Calculated properties

Calculations on the neutral V_Ga defect (5-fold site) in barium zinc gallium silicide (Ba₂Zn₄Ga₃Si) (No. 115) (30-site supercell, all Δμ = 0 relative to the elemental phases) with r2SCAN+SOC (remark: doubtful: it includes the strain energy of another functional's geometry) yield a formation energy of 1.4 eV.

Calculations on the (101̄0) surface of magnesium silicide (Mg₂Si) (No. 189) (18.2 Å thin film) with r2SCAN+rVV10 yield a computed band gap of 0.0 eV. Experimentally, bulk Mg2Si (antifluorite, Fm-3m) has a band gap of 0.77 eV (0 K).

Calculations on the (110) surface of CoPt4Pd (P4/mmm) (7.7 Å film) with DFT-r2SCAN yield a work function Φ of 5.3 eV.

With mBEEF, we obtain for La6Pd9Au3Si2Sb10 (P2) (far pair) (remark: doubtful: it includes the strain energy of another functional's geometry) an E(pair) − E(isolated defects) of -0.220 eV.

With SevenNet-0 (machine-learned potential), we obtain for the Bi_Ta defect in L12 TaRh₃ (site fraction 1/8) an energy of substitution of 2.8 eV.

With DFT-r2SCAN, we obtain for the (100) intermetallic Ti₄Co surface (No. 87) (14.0 Å thin film) an E_surf of 2.2 J/m^2.

With DFT-r2SCAN, we obtain for the (112̄0) NaNiO₆I surface (No. 149) (9.9 Å thin film) an E_surf of 1.2 J/m^2.

With SevenNet-l3i5 (machine-learned potential), we obtain for the As_Si defect in CrB-type YSi (site fraction 1/16) an energy of substitution of -0.7 eV.

With HSE03, we obtain for the (110) intermetallic Y₄ScAg₅ surface (No. 123) (9.9 Å thin film) a work function Φ of 3.3 eV.

Calculations on the (101) surface of VCo3Ga2 (P4/mmm) (10.4 Å film) with HSE03 yield a computed band gap of 0.0 eV.

With DFT-r2SCAN, we obtain for the Co_Rh defect in rhodium zinc germanide (Rh₂ZnGe) (No. 123) (site fraction 1/16) a density of electronic states g(E) within roughly 0.4 eV on either side of the Fermi level of 0.408 states/eV per atom.

Calculations on K2Rh2SeS3 (Cm) with PET-OMat-S (machine-learned potential) yield a shear modulus (VRH average) of 32.83 GPa, an E_Hill of 83.09 GPa, a maximum zone-centre vibrational frequency of the computational cell of 308.8 1/cm, a ΔE_mix vs. P3̄m1 KRhSe₂ and P3̄m1 KRhS₂ of 8.168 meV/atom, a ν (Hill average) of 0.266 and a polycrystalline longitudinal sound velocity of 4.803 km/s.